When an As vacancy near the interface of Al2O3 on cation-terminated In0.5Ga0.5As(001) (4.9 Å into the In0.5Ga0.5As from interface 1, the upper cation-terminated (001) face of In0.5Ga0.5As against Al2O3, at a site bonded to 2 Ga + 2 In) is calculated with HSE06 (remark: one site in one model; one charge is only metastable; the defect moves or rebonds away from this site; includes a wider rearrangement of the stack; this method missed its lab check; includes rebonding), the defect transition level above the valence band of In0.5Ga0.5As for charge -2 → -3, without lattice relaxation after the transition is 1.45 eV, the reorganization energy in the final charge state, q = -2 → -3 is 0.34 eV, the defect transition level above the valence band of In0.5Ga0.5As for charge -3 → -2, without lattice relaxation after the transition is 0.84 eV, the reorganization energy in the final charge state, q = -3 → -2 is 0.27 eV and the total mass-weighted displacement, -2/-3 is 7.6 amu^½ Å.